formula & space group & case & functional & remark & result \\
\hline
TaSi$_2$ & #180 & vacancy-mediated migration of iridium, on the Ta sublattice, in a pair with one Ta vacancy & r²SCAN & - & iridium Bader net charge in the minimum-energy state -1.27 e; magnetic moment of Ir in the lowest-energy state 0 Bohr magnetons; defect relaxation volume in the ground state -8.9 Å3; shortest Ir-Si distance in the lowest-energy state 2.53 angstrom; shortest Ir-Ta distance in the lowest-energy state 3.19 angstrom \\
Ir atom inserted into amorphous Si$_2$N$_2$O & - & charge q = 0, average of all cells & r²SCAN & a learned potential made the glass; the guest binds to a flaw of the glass in some cells & Bader charge of Ir in the initial state of the migration -0.36 e; initial-state total magnetic moment for migration 1 Bohr magnetons; first-neighbor distance of Ir at the starting point of the migration path 1.98 angstrom; strain energy of the amorphous host at the initial state of the hop 3.88 eV \\
Ti2AlN & P63/mmc & Ir on Ti's site & r²SCAN & - & Bader charge on Ir -2.10 e; magnetic moment on the Ir atom 0 Bohr magnetons; relaxation volume -1.5 Å3; shortest Ir-N interatomic distance 2.34 angstrom; shortest Ir-Al interatomic distance 2.54 angstrom; shortest Ir-Ti interatomic distance 2.99 angstrom \\
Ir atom inserted into amorphous Si$_4$O$_5$N$_2$ & - & charge q = 0, average of all cells & r²SCAN & a learned potential made the glass & Bader charge of Ir in the initial state of the migration -0.32 e; initial-state total magnetic moment for migration 1 Bohr magnetons; first-neighbor distance of Ir at the starting point of the migration path 1.94 angstrom; strain energy of the amorphous host at the initial state of the hop 3.92 eV \\